DFT results

Task: estimate the HSE06 on r2SCAN geometries result for an O atom (bonded to 1 In and 3 Zn; 2.79 Å from the defect) at an O vacancy holding two H (charge 0; as two H on metals; the missing O was bonded to 2 In and 1 Zn; nearest metals Zn at 1.8 Å, In at 1.9 Å, In at 2.4 Å, In at 3.1 Å and Zn at 3.6 Å) in amorphous In-Zn oxide (In:Zn = 1:2) (remark: such values missed their lab check; a learned potential made the glass).
Answer: ¹⁷O quadrupole coupling constant (C_Q) -3.05 MHz

Task: estimate the r²SCAN result for an O atom (bonded to 3 Ga at 1.82 to 1.94 Å) (the higher in coupling of 2 such) in amorphous Ga2O3 (defect-free, quenched sample 8) (remark: such values missed their lab check; a learned potential made the glass).
Answer: ¹⁷O quadrupole coupling constant (C_Q) 6.70 MHz and electric field gradient asymmetry parameter 0.25

Task: estimate the HSE06 on r2SCAN geometries result for an O atom (bonded to 1 In and 2 Ga at 1.88 to 2.08 Å) in a-In-Ga-O (cation ratio In:Ga = 1:5) (defect-free, quenched sample 4) (remark: such values missed their lab check; a learned potential made the glass).
Answer: ¹⁷O quadrupole coupling constant (C_Q) 4.30 MHz

Task: estimate the r²SCAN result for an O atom (bonded to 1 In, 1 Ga and 1 Zn; to 1 In, 1 Ga and 2 Zn without the defect; 2.70 Å from the defect) at interstitial H (charge +1; as a hydroxyl; nearest metals Ga at 2.3 Å, Zn at 2.4 Å, Zn at 2.4 Å, Ga at 2.7 Å and Zn at 2.7 Å) in amorphous multicomponent oxide with In, Ga and Zn cations in a mole ratio of 1:3:2 (remark: such values missed their lab check; a learned potential made the glass).
Answer: ¹⁷O quadrupole coupling constant (C_Q) 4.85 MHz and electric field gradient asymmetry parameter 0.59

Q: What does HSE06 on r2SCAN geometries give for an O atom (bonded to 1 In and 2 Ga at 1.82 to 2.11 Å) in amorphous multicomponent oxide with In, Ga and Zn cations in a mole ratio of 2:1:1 (defect-free, quenched sample 8) (remark: such values missed their lab check; a learned potential made the glass)?
A: The ¹⁷O quadrupole coupling constant (C_Q) is 6.31 MHz.

Task: estimate the HSE06 on r2SCAN geometries result for an O atom (bonded to 3 In at 2.09 to 2.25 Å) in a-In-Zn-O (cation ratio In:Zn = 5:1) (defect-free, quenched sample 5) (remark: such values missed their lab check; a learned potential made the glass).
Answer: ¹⁷O quadrupole coupling constant (C_Q) 3.87 MHz

Task: estimate the LAK on r2SCAN geometries result for an O atom (bonded to 3 In and 1 Zn; 3.77 Å from the defect) at an O vacancy (charge 0; the missing O was bonded to 3 In and 1 Zn; nearest metals In at 2.0 Å, In at 2.1 Å, In at 2.5 Å, Zn at 2.8 Å and In at 3.0 Å) in a-In-Zn-O (cation ratio In:Zn = 2:1) (remark: such values missed their lab check; a learned potential made the glass; it may ionize in a larger cell).
Answer: ¹⁷O quadrupole coupling constant (C_Q) 1.98 MHz

Q: What does r²SCAN give for an O atom (bonded to 2 Ga and 1 Zn; 2.81 Å from the defect) at an O vacancy (charge +2; the missing O was bonded to 3 Ga; nearest metals Ga at 2.3 Å, Ga at 2.4 Å, Ga at 2.7 Å, Zn at 2.9 Å and Ga at 3.1 Å) in a-Ga-Zn-O (cation ratio Ga:Zn = 2:1) (remark: such values missed their lab check; a learned potential made the glass; includes a lasting rearrangement of the glass; the sign means little, as η is near 1)?
A: The ¹⁷O quadrupole coupling constant (C_Q) is -3.37 MHz and the electric field gradient asymmetry parameter is 1.

Task: estimate the LAK on r2SCAN geometries result for an O atom (bonded to 3 In and 1 Ga; 3.23 Å from the defect) at an O vacancy with one H 2.3 Å away (charge -1; as H on metal; the missing O was bonded to 3 In and 1 Ga; the metals nearest to the vacant site are In at 1.9 Å, In at 1.9 Å, Ga at 2.1 Å, In at 2.6 Å and Ga at 3.6 Å) in amorphous InGaZnO4 (remark: such values missed their lab check; a learned potential made the glass; it may ionize in a larger cell; metals trap two of the electrons, and in HSE06 such forms are almost never as stable as charge +1).
Answer: ¹⁷O quadrupole coupling constant (C_Q) 3.48 MHz

Task: estimate the HSE06 on r2SCAN geometries result for an O atom (bonded to 1 In and 2 Ga; 4.00 Å from the defect) at interstitial H (charge +1; as a hydroxyl; nearest metals Ga at 2.4 Å, Ga at 2.5 Å, Ga at 3.2 Å, Ga at 3.2 Å and In at 3.5 Å) in amorphous multicomponent oxide with In, Ga and Zn cations in a mole ratio of 2:3:1 (remark: such values missed their lab check; a learned potential made the glass; includes a lasting rearrangement of the glass).
Answer: ¹⁷O quadrupole coupling constant (C_Q) 3.42 MHz

Q: What does r²SCAN give for an O atom (bonded to 3 In and 1 Ga; to 2 In and 1 Ga without the defect; 3.21 Å from the defect) at an O vacancy (charge 0; the missing O was bonded to 2 In, 1 Ga and 1 Zn; nearest metals Zn at 1.5 Å, Ga at 1.6 Å, In at 2.7 Å, In at 2.7 Å and Zn at 3.2 Å) in amorphous multicomponent oxide with In, Ga and Zn cations in a mole ratio of 2:1:2 (remark: such values missed their lab check; a learned potential made the glass)?
A: The ¹⁷O quadrupole coupling constant (C_Q) is 3.13 MHz and the electric field gradient asymmetry parameter is 0.39.

Q: What does HSE06 on r2SCAN geometries give for an O atom (bonded to 1 In and 2 Ga; 3.34 Å from the defect) at an O vacancy (charge +2; the missing O was bonded to 1 In and 3 Ga; nearest metals In at 2.0 Å, Ga at 2.3 Å, Ga at 2.3 Å, Ga at 2.6 Å and Ga at 3.4 Å) in amorphous multicomponent oxide with In, Ga and Zn cations in a mole ratio of 1:2:1 (remark: such values missed their lab check; a learned potential made the glass; includes a lasting rearrangement of the glass)?
A: The ¹⁷O quadrupole coupling constant (C_Q) is 6.81 MHz.

Q: What does r²SCAN give for an O atom (bonded to 2 In and 1 Zn; 3.36 Å from the defect) at an O vacancy (charge +2; the missing O was bonded to 2 In and 1 Zn; nearest metals Zn at 2.3 Å, In at 2.3 Å, In at 2.8 Å, In at 3.1 Å and In at 3.2 Å) in amorphous multicomponent oxide with In, Ga and Zn cations in a mole ratio of 2:1:3 (remark: such values missed their lab check; a learned potential made the glass)?
A: The ¹⁷O quadrupole coupling constant (C_Q) is 5.73 MHz and the electric field gradient asymmetry parameter is 0.76.

Task: estimate the HSE06 on r2SCAN geometries result for an O atom (bonded to 2 In and 2 Zn; 2.55 Å from the defect) at interstitial H (charge -1; as H on metal; nearest metals In at 1.8 Å, In at 1.9 Å, Zn at 2.8 Å, Ga at 2.9 Å and Zn at 3.2 Å) in amorphous In-Ga-Zn oxide (In:Ga:Zn = 5:1:3) (remark: such values missed their lab check; a learned potential made the glass; usually not the lowest form at this charge).
Answer: ¹⁷O quadrupole coupling constant (C_Q) -0.96 MHz

Q: What does LAK on r2SCAN geometries give for an O atom (bonded to 4 In; 3.00 Å from the defect) at an O vacancy (charge +2; the missing O was bonded to 3 In; nearest metals In at 2.1 Å, In at 2.2 Å, In at 2.4 Å, In at 2.8 Å and In at 3.3 Å) in In2O3 with an amorphous structure (remark: such values missed their lab check; a learned potential made the glass; the sign means little, as η is near 1)?
A: The ¹⁷O quadrupole coupling constant (C_Q) is 2.41 MHz.

Task: estimate the r²SCAN result for an O atom (bonded to 3 In and 1 Ga; 2.89 Å from the defect) at an O vacancy with one H 4.4 Å away (charge +1; as H on metal; the missing O was bonded to 1 In and 2 Ga; the metals nearest to the vacant site are Ga at 2.1 Å, Ga at 2.5 Å, In at 2.7 Å, In at 3.1 Å and Ga at 3.2 Å) in amorphous In-Ga oxide (In:Ga = 2:1) (remark: such values missed their lab check; a learned potential made the glass).
Answer: ¹⁷O quadrupole coupling constant (C_Q) 3.39 MHz and electric field gradient asymmetry parameter 0.82